DFT results

Calculations on the vapor-phase conversion of WF₆ and SiH₂Cl₂ into WClF₅ and SiH₂ClF by exchange of ligands with r2SCAN-D4//ωB97X-D3(BJ) (remark: not checked against measurements) yield a 298 K activation enthalpy for the singlet channel measured from the separated-reactant asymptote of 114.4 kJ/mol. With transition-state theory on r2SCAN on r2SCAN+rVV10 geometries, we obtain for one He atom in non-crystalline Ga₂O₃ (remark: not checked against measurements; a learned potential made the glass; uncertain by an order of magnitude or more; a real film may be far more permeable) a log10 P (P in mol m⁻¹ s⁻¹ Pa⁻¹, dilute gas, 25 °C, median of 5 cells) of -39.0, a log10 P (P in mol m⁻¹ s⁻¹ Pa⁻¹, dilute gas, 200 °C, median of 5 cells) of -29.5 and a log10 P (P in mol m⁻¹ s⁻¹ Pa⁻¹, dilute gas, 400 °C, median of 5 cells) of -24.7. Calculations on the antipolar Pbca phase of ZrO₂ with Ba substituted on 3.12% of the cation sites and 1.56% of the O sites vacant for charge compensation (clamped to the polar phase's (111) plane at +3% biaxial strain, in its own lowest orientation, one quasi-random Zr31BaO63 cell) with GGA-PBEsol (remark: not checked against measurements) yield a ΔE vs. polar Pca21 film of 5.9 meV per formula unit. With r2SCAN with semicore states, we obtain for a Ga atom (bonded to 4 O at 1.83 to 1.89 Å) (the lower in coupling of 2 such) in low-density a-InGaZnO₄ model with ρ = 5.24 g·cm⁻³ (defect-free, quenched sample 4) (remark: such values missed their lab check; a learned potential made the glass) a quadrupole interaction constant C_Q of the ⁷¹Ga nucleus of -9.3 MHz. With r²SCAN, we obtain for the Coᵢ defect in Nb₄N₃ (space group I4/mmm, #139) (remark: not checked against measurements) an E_sol(Co) vs. bulk Co of 2.58 eV. With HSE06 (partly with r2SCAN force constants) + T-matrix and Boltzmann transport, we obtain for the Ca(Ge) defect in zincblende Ge₀.₅Si₀.₅ (ordered model, charge -2, Ca relaxed off the site, no free-carrier scattering, 1e20 defects/cm³) (remark: the same calculation in r2SCAN missed its lab check on dopants that give free carriers; from a small supercell, whose images affect the defect strongly; the real, disordered material conducts heat much less well) a κ_lat at room temperature with the defects modeled as pure mass disorder of 106 W/(m·K) and a lattice thermal conductivity at room temperature with defect scattering from force-constant changes only of 31.2 W/(m·K). Calculations on Ge–O bond cleavage in Ge(OH)₂F-OGe(OH)₃ (a cluster model of GeO₂) by H₃PO₄ in aqueous solution (3 further explicit waters, etchant at 1 mol/L, associative path) with ωB97M-V/SMD//B3LYP-D4 (remark: this method missed its lab check) yield an electronic energy of the post-reactive complex measured from the reactants at infinite separation of -62.1 kJ/mol. With HSE06, we obtain for C-substituted ZrO₂ with the tetragonal P42/nmc structure and an C cation fraction of 6.25% (stress-free, one quasi-random Zr30C2O64 cell) (remark: not checked against measurements; the tetragonal cell is distorted, and is tetragonal only on average) a shortest lattice parameter of the pseudocubic cell of 5.099 Å, an intermediate pseudocubic lattice constant of 5.103 Å and a largest pseudocubic lattice parameter of 5.199 Å. Calculations on an O atom (bonded to 3 In and 1 Zn; 3.00 Å from the defect) at interstitial H (charge -1; as H on metal; nearest metals In at 1.9 Å, In at 2.0 Å, In at 2.8 Å, In at 3.1 Å and In at 3.4 Å) in a-InGaZnO (In:Ga:Zn = 2:2:1) with LAK on r2SCAN geometries (remark: such values missed their lab check; a learned potential made the glass; usually not the lowest form at this charge) yield a ¹⁷O C_Q of -2.52 MHz. With GGA-PBEsol, we obtain for Cu adatom on Ru(2 ML)/Cu(111), pseudomorphic (remark: the same calculation in r2SCAN+rVV10 missed its lab check on metal adatoms; the adatom is partly embedded, or the surface buckles under it; probably depends on the cell's size; the added element's arrangement is assumed) an atomic adsorption energy with respect to the isolated atom (negative means binding) of -5.650 eV. Calculations on a freestanding (112)-oriented tetragonal HfO₂ (P42/nmc) thin film with a thickness of 8 cation layers (indexed on a 3.6 × 3.6 × 5.2 Å cell, with 1 × (O replaced by NH) on each face per 36 Å² cell) with r2SCAN+rVV10 (remark: not checked against measurements; it may have no barrier to the lower form; only metastable) yield a deviation of the cation interplanar spacing d_1,2 from its bulk value (planes indexed from the surface, averaged over the two film surfaces) of -14.3 %, a deviation of the cation interplanar spacing d_2,3 from its bulk value (planes indexed from the surface, averaged over the two film surfaces) of 8.1 %, a deviation of the cation interplanar spacing d_3,4 from its bulk value (planes indexed from the surface, averaged over the two film surfaces) of -2.0 % and a deviation of the cation interplanar spacing d_4,5 from its bulk value (planes indexed from the surface, averaged over the two film surfaces) of 2.2 %. With rev-vdW-DF2, we obtain for the reaction N2* → 2 N* on Mo(110) precovered with 23.2 B per nm² (1.12 nm² cell) a dTS(N–N) of the breaking bond of 1.76 Å, an imaginary frequency of the transition state (magnitude, rigid slab) of 315 cm-1, a transition-state net Bader charge of the adsorbate of -3.08 e and a change in forward activation energy on including zero-point energy of -0.05 eV.